Formula; Symmetry; Case; Functional; Remark; Result
TaMo3Se4Te4; Cm; neutral O interstitial, 24-atom cell; HISS; -; DOS near EF (about ±0.4 eV) 0.138 states/eV per atom
FeCu2Al4; Fmmm; -; GGA-PBEsol; -; DOS near EF (about ±0.4 eV) 0.481 states/eV per atom
ZnPt₂IrSc₄; R3̄m; Sc-site La (La_Sc) (8-fold site), 1/16 substitution; GGA-PBEsol; -; DOS near EF (about ±0.4 eV) 0.611 states/eV per atom
Cu₈Au₂Si; C2/m; -; HISS; -; DOS near EF (about ±0.4 eV) 0.223 states/eV per atom
Nb₂PdS₄Se₂; C2/m; -; rev-vdW-DF2; -; DOS near EF (about ±0.4 eV) 0.178 states/eV per atom
Nb₅SiAs₂; C2/c; neutral vacant Si site (Va_Si), supercell size: 32 atoms; MGGAC; -; DOS near EF (about ±0.4 eV) 0.507 states/eV per atom
Zr3Ti3GaBi2; P-62m; -; AM05; -; DOS near EF (about ±0.4 eV) 0.583 states/eV per atom
PtFe₂; Fd3̄m; Pt-site Ag (Ag_Pt), 1/8 substitution; rMS-RPBEl; -; "DOS near EF (about ±0.4 eV) 0.590 states/eV per atom; degree of spin polarisation around EF -29.39 %; net μ_spin per cell 46.54 Bohr magnetons; maximum spin magnetic moment on a single atom 2.756 Bohr magnetons"
D024 Pd₃Ti; P6₃/mmc; Ti-site Pt (Pt_Ti) (site 1 of 2), 1/12 substitution; r2SCAN+rVV10; -; DOS near EF (about ±0.4 eV) 0.380 states/eV per atom
MoNb₃N₄; P6̄m2; neutral vacant Nb site (Va_Nb) (site 1 of 2), supercell size: 32 atoms; GGA-PBEsol; -; DOS near EF (about ±0.4 eV) 0.393 states/eV per atom
CaAg2Zn2; I4/mmm; -; GGA-PBEsol; -; DOS near EF (about ±0.4 eV) 0.433 states/eV per atom
AuNbS3; Cmcm; neutral S interstitial, 30-atom cell; OFR2; -; DOS near EF (about ±0.4 eV) 0.227 states/eV per atom
Co₃LuB₂; P6/mmm; Lu-site Y (Y_Lu), 1/6 substitution; OFR2; -; DOS near EF (about ±0.4 eV) 0.598 states/eV per atom
TiZr₅N₆; C2/m; -; HSE06; -; DOS near EF (about ±0.4 eV) 0.328 states/eV per atom
Cu₄AuLa; F4̄3m; -; WC; -; DOS near EF (about ±0.4 eV) 0.464 states/eV per atom
Cu3Au-type SnNi₃; -; Ni-site Na (Na_Ni), 1/24 substitution; HSE06; -; DOS near EF (about ±0.4 eV) 0.340 states/eV per atom
ZnPt₈Sr₃; Cm; -; HSE12s; -; DOS near EF (about ±0.4 eV) 0.353 states/eV per atom
Ir₃RuO₈; R3̄; neutral vacant Ir site (Va_Ir), supercell size: 24 atoms; r²SCAN; -; DOS near EF (about ±0.4 eV) 0.534 states/eV per atom
Ag₃AuBa₃; C2/m; -; HSE06; -; DOS near EF (about ±0.4 eV) 0.519 states/eV per atom
B2 GaCo; -; Co-site Fe (Fe_Co), 1/16 substitution; OFR2; -; DOS near EF (about ±0.4 eV) 0.554 states/eV per atom
ZnAu₅Sb; P4/mmm; -; r²SCAN; -; DOS near EF (about ±0.4 eV) 0.370 states/eV per atom
Al₆Mn; Cmcm; Al-site Cd (Cd_Al) (site 1 of 3), 1/36 substitution; r2SCAN+rVV10; -; DOS near EF (about ±0.4 eV) 0.339 states/eV per atom
Zn₂Mg₅Sr; Immm; -; HSE06; -; DOS near EF (about ±0.4 eV) 0.405 states/eV per atom
Pt₅CrP; P4/mmm; -; GGA-PBEsol; -; "DOS near EF (about ±0.4 eV) 0.732 states/eV per atom; degree of spin polarisation around EF 70.47 %; maximum spin magnetic moment on a single atom 3.023 Bohr magnetons"
GaCa₅Ge₂; I4/mcm; Ga-site In (In_Ga), 1/4 substitution; HSE06; doubtful: the average over energy may be far from the value at the Fermi level itself, and can even change the other way; DOS near EF (about ±0.4 eV) 0.487 states/eV per atom
B2 CuPd; Pm3̄m; Cu-site Cd (Cd_Cu), 1/16 substitution; PBEsol+SOC; doubtful; DOS near EF (about ±0.4 eV) 0.878 states/eV per atom
Sc₂YO₄; Cmcm; neutral O interstitial (Oᵢ), supercell size: 42 atoms; v2-sregTM; -; DOS near EF (about ±0.4 eV) 0.139 states/eV per atom
BiAgBa; P6̄m2; Bi-site As (As_Bi), 12.5% As doping; optPBE-vdW; -; DOS near EF (about ±0.4 eV) 0.242 states/eV per atom
Sc5NO5; C2/m; neutral Sc vacancy (site 3 of 3), 33-atom cell; HSE06; -; DOS near EF (about ±0.4 eV) 0.170 states/eV per atom
GaInCa₂N₂; P4mm; -; GAM; -; DOS near EF (about ±0.4 eV) 0.128 states/eV per atom
Sn₄IrLi; Fmmm; Li-site Ag (Ag_Li), 1/4 substitution; SOGGA; -; DOS near EF (about ±0.4 eV) 0.264 states/eV per atom
AuTiZr₂; P4/mmm; neutral vacant Zr site (Va_Zr), supercell size: 32 atoms; r²SCAN; -; DOS near EF (about ±0.4 eV) 0.809 states/eV per atom